Calculated properties

- Mo2Ta (Cmmm): LDA (remark: doubtful: it includes the strain energy of another functional's geometry) E_form -0.13 eV per atom
- AlAsInP (P3m1), under +1.5% shear between [1-100] and [0001]: PBEsol strain energy 0.463 meV per atom, shear stress τ 0.411 GPa
- CdNZr3 (Pmmm): MACE-MPA-0 (machine-learned potential) softest optical mode frequency at q = 0 (negative if unstable) 87.73 1/cm
- C4Nb3Ta (I4/mmm): PET-OMat-S (machine-learned potential) bulk modulus B_0 293 GPa
- Ba2PdPtH8 (C2/m): r2SCAN direction-averaged hole mass m_h (harmonic mean) 0.679 m_e
- Ba4O8SnZr (Cmmm): LDA (remark: doubtful: the cell and its end members may not have kept one structure) energy relative to the composition-weighted average of Ba2ZrO4 and Ba2SnO4 in their I4/mmm forms -11.61 meV per atom
- Cu2HgSiSe2Te2 (C2): evGW0@r2SCAN calculated energy band gap 0.34 eV
- As2CsK2Rb3 (P3m1): HSE06 mean atomic volume 42.2 Å3/atom
- Al3As5Ga2 (Cm), uniaxially strained by -2.4% along [100]: GFN1-xTB (tight binding) mean atomic volume 22.3 Å3/atom
- AlFeO3 (Amm2): PBEsol (remark: not the ground state) D_calc 4.305 g cm⁻³, mean nearest-neighbour (NN) spacing 1.838 angstrom, a 2.894 angstrom, unit cell dimension b 3.651 angstrom, unit-cell edge length c 9.550 angstrom, mean bond length between the Al site and its 6 nearest neighbours 1.919 angstrom
- tantala (Pmmn): PET-MAD-S 1.6+D3(BJ) (machine-learned potential) softest optical mode frequency at q = 0 (negative if unstable) 18.55 1/cm
- HfPd2Si (P63/mmc): HSE06 (remark: doubtful: it includes the strain energy of another functional's geometry) E_form -0.88 eV per atom
- CMoTi (Cm): r2SCAN room-temperature resistivity 71.2 μΩ·cm
- Cd2MgS3 (P-3m1), (0001)-plane biaxial strain: +1.5%: PBEsol strain energy 3.719 meV per atom, mean in-plane stress σ_∥ (positive = tensile) 2.061 GPa
- Sc2SnTe (R3m): PBEsol E_form -0.84 eV per atom
- Rh5Sn (R32): r2SCAN mean atomic volume 14.7 Å3/atom
- IrSF (P3m1), at 4 GPa: HSE06+D3 (remark: without LO-TO splitting) maximum zone-center phonon frequency (no LO-TO splitting) 481 1/cm
- As2CsMg4P (P4/mmm): r2SCAN+D3(BJ) softest optical mode frequency at q = 0 (negative if unstable) 46.91 1/cm, mean clamped-ion dielectric constant 6.289, static refractive index n(0) averaged over directions 2.508
- MgNbZnNi (F-43m): LDA softest optical mode frequency at q = 0 (negative if unstable) 127.5 1/cm
- 3R-CuO2Sc, uniaxially strained by -2.4% along [1-100]: r2SCAN softest optical mode frequency at q = 0 (negative if unstable) 137.6 1/cm, mean clamped-ion dielectric constant 5.552, static refractive index n(0) averaged over directions 2.356
- Pd9CdIn2 (P-3m1): revTPSS (remark: doubtful: it includes the strain energy of another functional's geometry) E_form -0.38 eV per atom
- Cl2FOP (P21/c), at a pressure of 2 GPa: GW (G0W0 from HSE06) calculated energy band gap 9.30 eV
- BiLaTeY (Cm): PBEsol calculated energy band gap 0.00 eV
- BrISb2Zn4 (I-4): PBEsol direction-averaged hole mass m_h (harmonic mean) 0.582 m_e, isotropic shear modulus μ (Hill approximation) 13.46 GPa, Hill-averaged Young's modulus 35.66 GPa, elastic modulus C11 43.26 GPa, elastic modulus C12 30.36 GPa